DFT results

Zr substituting for one Al atom at a depth of 2.8 Å in Al-terminated RuAl(100)
functional: rev-vdW-DF2
height of the zirconium atom over the uppermost atoms of the pristine surface: -2.82 Å
Zr off-centering distance: 0.00 Å
shortest Zr–Ru distance: 2.65 Å
shortest Zr–Al distance: 2.93 Å
net Bader charge of Zr: 1.44 e
max. host atom displacement: 0.12 Å

substitutional Zr at a top-layer Al site of the Al/Ir-terminated IrAl(110) surface
functional: rev-vdW-DF2
height of the zirconium atom over the uppermost atoms of the pristine surface: 0.15 Å
Zr off-centering distance: 0.15 Å
shortest Zr–Ir distance: 2.71 Å
shortest Zr–Al distance: 3.00 Å
net Bader charge of Zr: 1.59 e
max. host atom displacement: 0.10 Å